Calculated properties

When an O atom (in a molecule with no bond to the surface; bonded to H and P; donating an H bond to O; one of 2 alike) of intact adsorbed BuPO3H2 on amorphous SiO₂ bearing 4.1 silicon-bound CH₃ groups per square nanometer (surface concentration Γ = 0.69 nm⁻²) is calculated with HSE06 ΔSCF on r²SCAN+rVV10 geometries (remark: its lab check passed, but had no case like this; one small patch, and a learned potential made the glass), the EB(O 1s) (adsorbate-free surface E_vac = 0, calibrated to one experimental line) is 537.83 eV and the oxygen 1s core-electron binding energy shift (ΔCEBE) from the same level in the substrate is 0.55 eV.
We ran r²SCAN with semicore states on an O atom (bonded to 3 Ga at 1.89 to 1.94 Å) (the higher in coupling of 2 such) in am-Ga₂O₃ (defect-free, melt-quenched sample 3) (remark: such values missed their lab check; a learned potential made the glass) and found that its electric quadrupole coupling constant C_Q of the O-17 nucleus is 7.36 MHz.
We ran r²SCAN on HSE06 geometries on H in an interstitial position in ferroelectric orthorhombic hafnium oxide (charge 0, spin 1/2, about C1 symmetry, nucleus: O with 4 Hf at 2.11 to 2.25 Å, 2.58 Å from the atom with the most spin) (remark: this charge is never the stable one; the electron may be partly the host's own; in a test radical the isotropic part was over 25% off the all-electron value) and found that its a_iso(¹⁷O) is -14.6 MHz and its axial component of the ¹⁷O hyperfine tensor, (A∥ − A_iso)/2 is -3.75 MHz.
We ran rev-vdW-DF2 on CH2CH(CH2)O adsorbed on Rh(211) (remark: this method missed its lab check) and found that its formation energy referenced to gas-phase CH₄, H₂O and H₂ is 2.74 eV.
When free-standing monolayer GaS is calculated with dielectric-dependent range-separated hybrid r²SCAN, the theoretical E_gap is 4.29 eV.
We ran transition-state theory on r²SCAN+rVV10 on the reaction Hf(NMe2)4 → Hf(NMe2)3* + NMe2* (Hf(NMe2)4 = tetrakis(dimethylamido)hafnium) at a full inhibitor layer of pyridine (bound by pyridine → pyridine*; 2.5 per nm²) on bare ruthenium(0001) (1.57 nm² periodic slab, gas held at 10 Pa) (remark: not checked against measurements; from a constrained structure, not a true saddle; with estimated vibrations) and found that its log10 of the prefactor of the reaction from the adsorbed state in s⁻¹ at 250 °C is 8.6 and its log10 of the first-order rate constant for reaction of the adsorbed species, in s⁻¹, at 250 °C is -10.5.
We ran ωB97M-V//ωB97X-D3(BJ) on the gas-phase ion-pair formation e⁻ + GeMe2(tBu) → GeMe2⁻ + tBu⁺ + e⁻ (remark: not checked against measurements) and found that its thermodynamic threshold energy at 0 K is 7.80 eV.
We ran DFT-PBEsol on the band of the O-H stretch of OH bonded to two Al (the higher in wavenumber of 2 such; one mode per cell) at the reacting site before the step O-H* + SiH3(NSi2H6) → O-SiH3* + disilazane on hydroxylated (0001) surface of α-Al₂O₃ at a bridging OH coverage of 15.3 nm⁻² (simulation cell of 1.4 nm²) (remark: not checked against measurements; rough, from few k-points) and found that its infrared band strength per cell, summed over the two in-plane axes is 5.1 km/mol.
We ran optB88-vdW//r²SCAN+rVV10 on the reaction aniline → NHPh* + H* (by N-H scission) on Co(0001), with a full layer of H in fcc hollows (0.84 nm² cell) (remark: r2SCAN+rVV10 missed its lab check on barriers) and found that its energy barrier with respect to the adsorbed state is 2.17 eV and its transition-state energy referenced to the reactants at infinite separation is 1.40 eV.
When an isolated Se⁰–Zr⁰ atom pair (lowest-energy electronic solution found, vs. two non-interacting atoms) is calculated with scalar-relativistic PBE0 (remark: not checked against measurements), the interaction potential at an internuclear distance of 0.3 Å is 8617.5 eV, the interaction potential at an internuclear distance of 0.35 Å is 5802.6 eV, the interaction potential at an internuclear distance of 0.4 Å is 4014.7 eV, the interaction potential at an internuclear distance of 0.45 Å is 2893.8 eV, the interaction potential at an internuclear distance of 0.5 Å is 2145.5 eV and the interaction potential at an internuclear distance of 0.6 Å is 1139.3 eV.
We ran DFT-r2SCAN on substitutional Mg on the Sc site in bixbyite scandium oxide (defect charge -1, at the Sc position coordinated by 6 oxygen atoms at 2.12 Å) (remark: such values missed their lab check) and found that its initial-state chemical shift of the O 1s binding energy with respect to the defect-free host, averaged over 6 atoms located 2.1 Å from the center of the defect is -0.56 eV.
When an O atom (bonded to 2 Ga and 1 Zn; 2.44 Å from the defect) at an O vacancy holding one H (charge -1; as H on metal; the missing O was bonded to 2 In and 2 Zn; nearest metals In at 1.7 Å, Zn at 1.8 Å, In at 2.1 Å, Zn at 2.3 Å and Ga at 3.4 Å) in low-density amorphous InGaZnO₄ (5.24 g/cm³) is calculated with LAK on r²SCAN geometries (remark: such values missed their lab check; a learned potential made the glass; it may ionize in a larger cell; metals trap two of the electrons, and in HSE06 such forms are almost never as stable as charge +1), the electric quadrupole coupling constant C_Q of the O-17 nucleus is 5.73 MHz.
When Fᵢ migration in tantalum (space group No. 229) (p(F₂) = 1 bar, dilute-solution approximation, compound formation neglected) is calculated with PBEsol + harmonic transition-state theory on rescaled r²SCAN geometries and vibrations (remark: not checked against measurements; beyond the dilute limit, so only a formal value), the base-10 logarithm of the permeability in atoms per meter per second at 100 °C is 29.0, the base-10 logarithm of the permeability in atoms per meter per second at 400 °C is 24.1 and the base-10 logarithm of the permeability in atoms per meter per second at 800 °C is 21.9.
We ran LAK on r²SCAN geometries on a Ga atom (neighbours O at 1.80, 1.83 and 1.85 Å; H at 1.66 Å; nearest metal Zn at 3.09 Å; 1.66 Å from the defect) at an O vacancy holding two H (charge 0; as two H on metals; the missing O was bonded to 1 In, 1 Ga and 2 Zn; nearest metals Ga at 1.8 Å, Zn at 1.8 Å, Zn at 2.5 Å, In at 2.9 Å and Zn at 3.5 Å) in amorphous In-Ga-Zn oxide (In:Ga:Zn = 1:3:6) (remark: such values missed their lab check; a learned potential made the glass; includes a lasting rearrangement of the glass) and found that its C_Q(⁷¹Ga) is 17.1 MHz and its quadrupolar asymmetry parameter ηQ is 0.55.
When bond scission in a free AlF₃(C₂H₄) molecule to form AlF₃ and C₂H₄ is calculated with B2GP-PLYP-D3(BJ)//ωB97X-D3(BJ) (remark: not checked against measurements), the bond dissociation energy at 0 K is 0.67 eV.
When the Cl adatom defect in free-standing monolayer GaSe is calculated with DFT-HSE06 (remark: not checked against measurements), the formation energy for charge state q = 0, with Cl₂ gas as the source is 0.21 eV.
When formation of the NC₄H₈⁻ fragment ion from gas-phase TaCl₄(NC₄H₈)⁻ by neutral loss of TaCl₄ (ligand: pyrrolidino) is calculated with ωB97M-V//ωB97X-D3(BJ) (remark: not checked against measurements), the dissociation energy (T = 0 K) is 4.83 eV.
We ran HSE06 on r²SCAN geometries on an O atom (bonded to 1 Ga and 2 Zn; 2.89 Å from the defect) at an O vacancy (charge 0; the missing O was bonded to 2 In and 1 Ga; nearest metals Ga at 1.6 Å, In at 1.7 Å, In at 2.2 Å, Zn at 2.7 Å and Ga at 2.7 Å) in amorphous In-Ga-Zn-O (In:Ga:Zn = 1:3:2) (remark: such values missed their lab check; a learned potential made the glass) and found that its electric quadrupole coupling constant C_Q of the O-17 nucleus is 5.27 MHz.
When an O atom (bonded to 1 In, 1 Ga and 1 Zn; 2.77 Å from the defect) at an O vacancy holding one H (charge +1; as H on metal; the missing O was bonded to 2 In, 1 Ga and 1 Zn; nearest metals Zn at 1.9 Å, In at 2.2 Å, Ga at 2.4 Å, In at 2.6 Å and Zn at 3.1 Å) in amorphous In-Ga-Zn oxide (In:Ga:Zn = 2:1:2) is calculated with HSE06 on r²SCAN geometries (remark: such values missed their lab check; a learned potential made the glass), the electric quadrupole coupling constant C_Q of the O-17 nucleus is 5.27 MHz.
We ran rev-vdW-DF2//r²SCAN+rVV10 on the reaction NH3(g) → N(surface) + 3/2 H2(g) on bare Ni(100) following nitrogen adsorption, 12.5 × 10¹⁴ cm⁻² N added (cell area 0.96 nm²) (remark: r2SCAN+rVV10 missed its lab check; a lower structure may exist; a rebuilt layer, which a real surface needn't reach; its electronic state is in doubt; the slab may be too thin) and found that its mean ΔE_rxn from zero up to this coverage is 0.32 eV.
When an In atom (bonded to 7 O; to 6 O without the defect; 2.75 Å from the defect) at interstitial H (charge +1; as a hydroxyl; nearest metals In at 2.5 Å, In at 2.7 Å, In at 2.7 Å, In at 2.7 Å and Zn at 2.7 Å) in amorphous In-Ga-Zn-O (In:Ga:Zn = 2:2:1) is calculated with DFT-r2SCAN (remark: such values missed their lab check, which had only other elements; a learned potential made the glass; includes a lasting rearrangement of the glass; the sign means little, as η is near 1), the ¹¹⁵In quadrupole coupling C_Q (eQV_zz/h) is 115 MHz and the quadrupolar asymmetry parameter ηQ is 0.95.
We ran ωB97M-V//ωB97X-D3(BJ) on loss of F⁺ from gas-phase CHF₂CF₂⁺ leaving neutral C₂HF₃ (parent molecule: 1,1,2,2-tetrafluoroethyl radical) (remark: not checked against measurements) and found that its dissociation energy (T = 0 K) is 11.18 eV.
We ran optB88-vdW//rev-vdW-DF2 on the reaction CoH(tmeda)Cl* → Co(tmeda)Cl* + H* on Al/Co-terminated CoAl(110) (tmeda: tetramethylethylenediamine) (remark: this method puts whole depositions too far uphill; the program warned about an electronic state) and found that its ΔE_rxn (species adsorbed separately) is 0.00 eV.
When the elementary step MoOF₂* + * → MoOF* + F* on Mo(321) is calculated with harmonic transition-state theory on rev-vdW-DF2 (remark: this method missed its lab check on barriers; no saddle was found on the path), the log10 k_fwd (s⁻¹) at 200 °C is 11.9, the log10 k_fwd (s⁻¹) at 300 °C is 12.3, the log10 k_fwd (s⁻¹) at 400 °C is 12.5 and the log10 kb (s⁻¹ per site, unit coverages) at 300 °C is 5.6.
We ran LAK on r²SCAN geometries on an O atom (bonded to 2 In, 1 Ga and 1 Zn; 3.06 Å from the defect) at an O vacancy holding one H (charge +1; as H on metal; the missing O was bonded to 3 In; nearest metals In at 2.1 Å, In at 2.3 Å, In at 2.6 Å, In at 2.9 Å and In at 3.3 Å) in amorphous In-Ga-Zn-O (In:Ga:Zn = 5:1:6) (remark: such values missed their lab check; a learned potential made the glass) and found that its electric quadrupole coupling constant C_Q of the O-17 nucleus is -1.28 MHz.
When the reaction O-H* + AlMe2(OiPr) → O-AlMe(OiPr)* + CH4 (first ligand exchange) on hydroxylated hexagonal La2O3(0001), with 10.0 OH per nm² (1.20 nm² cell) is calculated with r²SCAN+rVV10, the TS distance between the H and C atoms that become bonded is 1.62 Å, the TS distance between the Al and O atoms that become bonded is 1.85 Å, the d(O–H) at the TS (bond cleaved) is 1.07 Å, the d(Al–C) at the TS (bond cleaved) is 2.40 Å and the lower bound on the imaginary frequency of the transition state is 387 cm^-1.
We ran CCSD(T)//PBE0-D3(BJ) on the gas-phase reaction InH2(NiPr2) → InH2(NHiPr) + propene (remark: not checked against measurements) and found that its ΔH‡ (298 K), one step is 264.8 kJ/mol.
We ran r²SCAN-D4/SMD//B3LYP-D4 on the combined attack of HF and H₃O⁺ on a Si(CH₃)₃-NHSiH₃ cluster representing SiCN with Si–N bond rupture in aqueous medium (3 additional explicit water molecules, 1 M preassociated etchant, direct pathway without adduct formation) (remark: this method missed its lab check) and found that its Gibbs free energy of the reactant complex relative to the separated reactants at 25 °C is -3.3 kJ/mol, its relative free energy of the TS (Si-F formation, Si-N cleavage and H transfer, separated reactants = 0, 25 °C) is 24.9 kJ/mol and its relative Gibbs energy of the post-reaction complex (25 °C, separated reactants as zero) is -58.8 kJ/mol.
We ran r²SCAN+rVV10 on H-terminated Si(100)-(2×1), one H per dimer atom, after substituting Cl for 5.1 H per nm² (cell area 1.18 nm²) and found that its total number of ruptured back bonds in the cell is 0.0.
When layered hexagonal Ga₀.₇₅Sc₀.₂₅N doped with 2.08 cat% B, held flat (σ = 0, single SQS configuration, Ga₃₅Sc₁₂BN₄₈) is calculated with r²SCAN+rVV10, the effective coordination of N atoms is 3.7 and the average bond distance of N to its bonded neighbors is 1.972 Å.
When free-standing monolayer 1H-MoS₂ with a 21.8°, Mo-Mo-bonded 5-7 tilt boundary and one adsorbed Ta atom is calculated with rev-vdW-DF2 on r²SCAN+rVV10 geometries (remark: not checked against measurements; leaving the opening costs more), the out-of-plane migration barrier through the layer from the landing site is 1.04 eV and the through-sheet diffusion barrier from the deepest site is 1.06 eV.
When gaseous Sc(SiH3)3 (name: tris(silyl)scandium) is calculated with PBE0-D3(BJ)//ωB97X-D3(BJ) (remark: not checked against measurements), the first vertical ionization energy is 8.36 eV, the adiabatic IP (cation undergoes rearrangement) is 6.13 eV, the EA_vert is 1.81 eV, the adiabatic electron affinity EA_ad is 2.16 eV and the VDE of the anion is 2.34 eV.